DFT results

RPBE//rev-vdW-DF2 run on reaction Ir(EtCp)(cod)* → Ir(cyclo[CCH2CH2CHCHCH2CH2CH])(EtCp)* + H* on Ir(111) precovered with 3.7 NH per nm², 1.61 nm² cell, cod: 1,5-cyclooctadiene (remark: the search may have missed a lower arrangement of the layer; the reactant is unbound in this method, so this means little) finished: transition-state energy relative to the adsorbed reactant = 1.38 eV
HISS run on wurtzite AlN (P63mc), N on Al's site, net spin 1 μB at charge -1 and 2 μB at charge -2 (remark: one vibration describes it poorly; from an extrapolated curve; such values missed their lab check) finished: Huang–Rhys S of the final charge state -2 after a vertical transition at the geometry of charge state -1 = 130
RPBE ΔSCF on r2SCAN+rVV10 geometries run on Ru(0001), with a quarter layer of O in hcp hollows (2×2), As atom (bonded to 3 Ru of the surface) of reacted AsH3 (split into As (on Ru) and 3 × H (on Ru)), coverage 0.99 per nm² (remark: not checked against measurements; other products may be lower) finished: XPS chemical shift of As 3d5/2 vs. As bonded to 3 H in AsH3(g) (adsorbate-free surface work function added) = -3.45 eV
hybrid DFT (HSE06) run on C_Se defect in a free-standing 2H-WSe2 monolayer (remark: such values missed their lab check) finished: (-/0) thermodynamic transition level above the valence band edge = 1.27 eV, (-/0) thermodynamic transition level below the conduction band edge = 0.80 eV, position of the 0/-1 defect transition level relative to E_vac = -4.20 eV, (2-/-) thermodynamic transition level above the valence band edge = 2.40 eV, (2-/-) thermodynamic transition level below the conduction band edge = -0.32 eV, position of the -1/-2 defect transition level relative to E_vac = -3.08 eV
HSE06 ΔSCF on r2SCAN+rVV10 geometries run on gaseous ethylenediamine, C atom (bonded to 2 H, N and C; one of 2 alike), isolated gas-phase molecule finished: binding energy Eb of the carbon 1s level with respect to the vacuum level on a scale anchored to one measured peak = 291.33 eV, C 1s BE shift from C with 4 bonded H neighbors in CH4 vapor = 0.49 eV
DFT (r2SCAN) run on TaRuB (Pmma), r²SCAN geometry, b < c < a setting finished: a-axis ρ₀λ figure of merit in the constant-mean-free-path approximation = 19.9 ×10⁻¹⁶ Ω m², ρ₀λ product along b (constant mean free path approximation) = 6.41 ×10⁻¹⁶ Ω m², ρλ along the c axis at constant λ = 68.6 ×10⁻¹⁶ Ω m², ρλ (constant λ, from direction-averaged σ) = 13.6 ×10⁻¹⁶ Ω m²
r2SCAN+rVV10 run on α-cristobalite SiO2(101) with 4.9 single silanols per nm², band of the bend of CH bonded to two C and Ru (mixed with the C-C stretch of CH bonded to two C and Ru; wag of CH2 bonded to two C; the 2nd highest in wavenumber of 5 such; one mode per cell) at the reacting site after the step O-H* + Ru(EtCp)(dmpd) → O-Ru(EtCp)* + Hdmpd (dmpd = 2,4-dimethylpentadienyl), 1.6 nm² cell (remark: not checked against measurements; the product may have lower forms) finished: IR intensity per cell from the dynamic dipole normal to the surface = 2.9 km/mol
LAK on r2SCAN geometries run on amorphous In-Ga-Zn-O (In:Ga:Zn = 3:1:1), In atom (bonded to 5 O; 3.97 Å from the defect) at interstitial H (charge +1; as a hydroxyl; nearest metals In at 2.5 Å, In at 2.8 Å, In at 2.9 Å, In at 3.1 Å and In at 3.1 Å) (remark: such values missed their lab check, which had only other elements; a learned potential made the glass) finished: QCC C_Q for In-115 = 254 MHz
r2SCAN+rVV10 with HSE06 band edges run on α-As2Se3, Mg at an interstitial site, dopant-favourable growth limit, μ_Mg − μ_Mg(elemental) = -2.72 eV (remark: a lower state may be missing; not checked against measurements) finished: charge-state +2 formation energy (EF at the VB maximum) = -0.56 eV, charge-state +1 formation energy (EF at the VB maximum) = 0.78 eV, ΔHf (EF = E_VBM + Eg/2) = 1.44 eV
PBE0-D3(BJ)//ωB97X-D3(BJ) run on Cl⁻ formation from gaseous ZnCl(NiPr2) by electron-induced ion-pair dissociation, leaving Zn(NiPr2)⁺ (remark: not checked against measurements; a ground state's spin is unsure) finished: thermochemical onset at 0 K = 7.92 eV
hybrid DFT (HSE06) run on InGaZnO4 (P2/m), W–vacancy defect pair (W_In–V_Ga), Ga/Zn row ordering, q = +1, S = 1/2, In site (6 × O, mean distance 2.19 Å), ~C1 symmetry (remark: not fully relaxed) finished: total spin population on the Ga atoms = -0.01 electrons, total spin population on the In atoms = 0.00 electrons, total spin population on the O atoms = 0.99 electrons, total spin population on the W atoms = 0.00 electrons, total spin population on the Zn atoms = 0.02 electrons
r2SCAN molecular dynamics run on clean Pt(111) surface, one impact of a neutral 6.8 eV Xe atom, target at 0 K, bombarded at 45° to the normal, line of incidence 0.44 and 1.89 Å from two Pt atoms in the top surface plane, depth zero at the highest host atom, negative on the vacuum side (remark: one trajectory, not a mean) finished: increase in potential energy at t = 348.7 fs = 0.90 eV
r2SCAN+rVV10//rev-vdW-DF2 run on N2H4(ad) → 2 NH2(ad) on Mo(110) (NH precoverage: 7.1 nm⁻²), in-plane cell area 1.12 nm² (remark: not checked against measurements; the layer has a lower arrangement that the search missed; the search may have missed a lower arrangement of the layer) finished: ΔE_rxn (species adsorbed separately) = -3.13 eV
r2SCAN+rVV10 run on intact Si–O bond near the amorphous SiO2/amorphous InGaZnO4 interface, 0.1 Å into the amorphous InGaZnO4 from interface 2, total charge 0, reaction: Si-O + H2O → Si-OH + H-O (remark: one path at one site in one model; the products have a lower arrangement; not checked against measurements) finished: reverse energy barrier = 0.99 eV, energy of the final state relative to the initial state = 0.58 eV
RPA@PBEsol//r2SCAN+rVV10 run on SiH3(NMe2) adsorbed on bare anatase TiO2(101), coverage 0.86 per nm², intact (remark: not checked against measurements) finished: Ead (negative values indicate attraction to the surface) = -1.04 eV
r2SCAN+rVV10 run on Pca2_1 HfO2 (101) slab in vacuum (8 cation layers), P ∥ c, 3 × (O → 2 F) per face, 36 Å² cell (remark: not checked against measurements; includes the effect of the field from its faces' net charge; it may have no barrier to the lower form; only metastable) finished: surface excess energy per unit area, averaged over the top and bottom surfaces and referenced to the crystal and free HF and H2O at 0 K = -0.660 J m⁻², excess energy over the bulk monoclinic (P21/c) polymorph and free HF and H2O molecules at 0 K = -142.8 meV per cation, E_sub per substitution of 2 F for one O on the pristine slab, using HF and producing H2O (negative when energetically favoured) = -2.294 eV, E − E_min (E_min: lowest energy found for this film) = 66 meV per cation
ωB97M-V/SMD//B3LYP-D4 run on Si-O bond breaking by acid hydrolysis (H3O⁺, aqueous) in the Si(OH)3-OSi(OH)3 cluster model of SiO2, plus 4 explicit H2O, etchant conc. 1 M, proceeding associatively (remark: this method missed its lab check; probably too high, as the hydronium must stay beside the bond) finished: electronic energy of the reactant complex relative to the isolated reactants = -57.9 kJ/mol, electronic energy of TS1 (Si–O bond formation) relative to the isolated reactants = -11.2 kJ/mol, ΔE_elec of the first intermediate (adduct) vs. separated reactants = -17.2 kJ/mol, electronic energy of the second transition state (hydrogen transfer) with respect to the isolated reactants = 6.2 kJ/mol, E_elec rel. to isolated reactants (2nd intermediate, adduct) = 5.4 kJ/mol, electronic energy of INT3 (adduct) relative to the separated reactants = 4.2 kJ/mol
ωB97X-D3(BJ) run on gas-phase protolysis Pt(MeCp)(CH3)3 + CH3OH → Pt(CH3O)(MeCp)(CH3)2 + CH4 finished: reacting Pt-C bond length in reactant 1 = 2.05 Å, BO_Mayer(Pt–C) of the reacting bond in reactant 1 = 0.95, first reactant's Hirshfeld charge on platinum = 0.49 e, internuclear distance of the reacting H–O bond in the second reactant = 0.96 Å, H-O Mayer BO (reacting bond, reactant 2) = 0.98
r2SCAN+rVV10 run on wurtzite-structure GaN containing 33.3 at.% magnesium and 16.7 at.% tantalum relative to total cations, fully relaxed, single Ga24Mg16Ta8N48 SQS finished: average Born effective charge of Ga perpendicular to the c axis = 2.75 e, average cc component of the Born effective charge tensor of Ga = 2.82 e, average Born effective charge of Ta perpendicular to the c axis = 3.81 e, average cc component of the Born effective charge tensor of Ta = 4.21 e, average Born effective charge of Mg perpendicular to the c axis = 1.85 e, average cc component of the Born effective charge tensor of Mg = 2.09 e
r2SCAN+rVV10 run on Hf0.5Zr0.5O2 in the tetragonal P42/nmc structure with Gd replacing 12.5% of the cations, charge-balanced by vacancies on 3.12% of the O sites, fully relaxed, single Hf14Zr14Gd4O62 SQS (remark: the tetragonal cell is distorted, and is tetragonal only on average; nearer to cubic than to tetragonal) finished: effective coordination of O atoms = 3.5, mean bond length around O = 2.168 Å
RPBE on r2SCAN geometries run on interstitial Al in amorphous W36Si14N50, inserted into the largest voids, then relaxed, average over sites (remark: not checked against measurements; a learned potential made the glass; the glass settled further at some sites) finished: E_sol vs. bulk Al = -0.75 eV
LAK on r2SCAN geometries run on amorphous Ga2O3, Ga atom (neighbours O at 1.88, 1.88, 1.91, 2.02 and 2.12 Å; nearest metal Ga at 2.98 Å; 2.51 Å from the defect) at interstitial H (charge 0; as H on metal; nearest metals Ga at 1.8 Å, Ga at 2.5 Å, Ga at 2.5 Å, Ga at 2.8 Å and Ga at 3.0 Å) (remark: a learned potential made the glass; the isotropic part lacks core polarization; this form is never the stable one in HSE06) finished: ⁶⁹Ga isotropic HFC constant = -36.4 MHz, ⁶⁹Ga principal hyperfine coupling (smallest in magnitude) = -35.1 MHz, ⁶⁹Ga HFC tensor principal value of intermediate magnitude = -36.5 MHz, principal ⁶⁹Ga hyperfine coupling constant of largest magnitude = -37.6 MHz
hybrid DFT (HSE06) run on m-ZrO2, substitutional Sn impurity at the Zr site, energetically preferred configuration in each charge state (remark: not checked against measurements) finished: relaxation volume in charge state 0 = -0.1 Å^3, slope of the defect formation energy versus biaxial strain in the (001) plane (tensile positive) for charge state 0 = 42 meV/%, ∂E_form/∂ε for [100] uniaxial loading with free lateral relaxation, tensile strain positive, charge 0 = 4 meV/%
harmonic transition-state theory on rev-vdW-DF2 run on reaction AlH2(Me-amd)* → AlH(Me-amd)* + H* on Cu(111), Me-amd: N,N'-dimethylacetamidinate (remark: this method missed its lab check on barriers; no saddle, as the path falls straight to the products; a reactant or product has no intact minimum) finished: log10 of the site-normalized backward rate constant in s⁻¹ at unit coverages, 300 °C = 9.4